Simulation summary

r²SCAN+rVV10 predicts that TaF5 adsorbed on hydroxylated α-Al2O3(0001), with 15.3 bridging OH per nm² (coverage 0.73 per nm², intact) (remark: a bond of the surface opens) has a shortest bond from adsorbate Ta to surface O of 2.10 Å, a shortest hydrogen bond (O-H···F, from the surface's H to the acceptor) of 1.88 Å and a largest change in Ta-F bond length on adsorption of 0.054 Å.

r²SCAN+rVV10 predicts that TaCl5 on partially silylated alpha-cristobalite SiO2(101) with 2.4 OSiMe3 and 2.4 OH per nm² (non-dissociative adsorption, θ = 0.61 nm⁻²) (remark: distant slab atoms move, so it may depend on the cell's size; one of several forms of this termination) has a shortest bond from adsorbate Ta to surface O of 2.28 Å, a shortest hydrogen bond (O-H···Cl, from the surface's H to the acceptor) of 2.43 Å and a largest change in Ta-Cl bond length on adsorption of 0.090 Å.